First-principles data

Compound	System	Theory	Remark	Result
OH-terminated α-cristobalite SiO2(101), 4.9 single SiOH/nm²	reaction O-SiMe3* + Si2Cl6 → O-Si(SiCl3)Cl2* + SiMe3Cl (inhibitor's displacement; following O-H* + SiMe3(NMe2) → O-SiMe3* + HNMe2; the grafted Si is bonded to one O of the surface; SiCl3 = trichlorosilyl), lateral cell area of 1.63 nm²	transition-state theory on r²SCAN+rVV10	not checked against measurements	log10(k/s⁻¹) from the adsorbed state at 100 °C -28.9; log10(k/s⁻¹) from the adsorbed state at 200 °C -20.6; log10(k/s⁻¹) from the adsorbed state at 300 °C -15.3; log10(k/s⁻¹) from the adsorbed state at 400 °C -11.5
reduced-density amorphous InGaZnO4 (ρ = 5.53 g cm⁻³)	O atom (bonded to 1 In and 2 Ga; 2.72 Å from the defect) at an O vacancy holding one H (charge -1; as H on metal; the missing O was bonded to 2 In and 1 Ga; nearest metals Ga at 2.0 Å, In at 2.6 Å, In at 2.9 Å, Ga at 2.9 Å and Zn at 3.3 Å)	r2SCAN meta-GGA	such values missed their lab check; a learned potential made the glass; metals trap two of the electrons, and in HSE06 such forms are almost never as stable as charge +1	¹⁷O quadrupole coupling C_Q (eQV_zz/h) 5.28 MHz; η (EFG) 0.18
bare Ru(0001) surface	reaction Hf(NMe2)4 → C8H23HfN4* + H* (by C-H scission; Hf(NMe2)4 = tetrakis(dimethylamido)hafnium) at a full inhibitor layer of 3-hexyne (bound by hexyne → C6H9* + ½ H2; 3.2 per nm²), at a gas pressure of 10 Pa, in a 1.57 nm² simulation cell	transition-state theory on r²SCAN+rVV10	not checked against measurements; with estimated vibrations	Arrhenius activation energy of the surface reaction starting from the adsorbed state at 250 °C 1.70 eV; log10 of the attempt frequency for reaction from the adsorbed state in s⁻¹ at 250 °C 8.6; log10(k/s⁻¹) from the adsorbed state at 250 °C -7.8; log10 of the reaction probability at 250 °C -19.5
bare Mo(110)	C atom (bonded to H and 2 C, and to Mo of the surface; C-C 1.43 to 1.46 Å, C-surface Mo 2.21 Å; one of 2 alike) of intact adsorbed benzaldehyde, coverage 0.89 per nm²	PBEsol ΔSCF on r²SCAN+rVV10 geometries	its lab check passed, but had no case like this	C 1s core-electron binding energy (CEBE) from EF on a scale anchored to one measured line 284.10 eV
a free-standing (100) film of 8 cation layers cut from tetragonal (P42/nmc) HfO2	indexed on a 3.6 × 3.6 × 5.2 Å cell, with 3 × (O replaced by NH) on each face per 37 Å² cell	r²SCAN+rVV10	the same calculation in HSE06 missed its lab check; it may have no barrier to the lower form; sensitive to the arrangement of H; only metastable; the k-mesh can miss a band edge	bulk-referenced ionization potential (average of the two surfaces) 5.44 eV
clean NiSi(010) (Pnma setting, b the shortest axis)	N atom (bonded to O and Co, and to Si and Ni of the surface) of intact adsorbed Co(CO)3(NO), coverage = 0.89/nm2	r²SCAN ΔSCF on r²SCAN+rVV10 geometries	its lab check passed, but had no case like this; the thin slab distorts; the surface is metastable, as it has a lower form; partly dissociated, with a bond stretched by over 18%; a bond of the surface opens	N 1s core-electron binding energy (CEBE) from EF on a scale anchored to one measured line 398.58 eV
otherwise H-covered Si(110)	band of the Si-H stretch of SiH2 bonded to Cl and Ge (2 modes per cell) at the reacting site before the step SiH2Cl* → SiH* + HCl(g) (at two bonded surface atoms (Ge-SiH2Cl and Ge-H)), 1.3 nm² cell	DFT (PBEsol)	not checked against measurements	out-of-plane IR intensity per cell 3.2 km/mol